| Compound | System | Method | Remark | ²H C_Q [MHz] | EFG tensor asymmetry |
|---|---|---|---|---|---|
| amorphous InGaZnO_x (In/Ga/Zn molar ratio 1/2/1) | H atom (neighbours Zn at 1.74 Å (which has 3 O), In at 1.94 Å (5 O); nearest O at 2.57 and 2.69 Å) at an O vacancy holding one H (charge +1; as H on metal; the missing O was bonded to 1 In, 2 Ga and 1 Zn; nearest metals Zn at 1.9 Å, In at 2.0 Å, Ga at 2.4 Å, Ga at 2.9 Å and Ga at 3.2 Å) | DFT (r2SCAN) | such values missed their lab check, which had only other elements; a learned potential made the glass; includes a lasting rearrangement of the glass | 0.044 | 0.51 |
| amorphous InGaZnO4 | H atom (neighbours Ga at 1.62 Å (which has 3 O), In at 2.21 Å (5 O); nearest O at 2.58 and 2.96 Å) at an O vacancy holding two H (charge +2; as one H on metal and a hydroxyl; the missing O was bonded to 2 In and 1 Ga; nearest metals Ga at 1.8 Å, In at 2.1 Å, In at 3.0 Å, Ga at 3.7 Å and Ga at 3.7 Å) | HSE06 on r2SCAN geometries | such values missed their lab check, which had only other elements; a learned potential made the glass | 0.061 | 0.35 |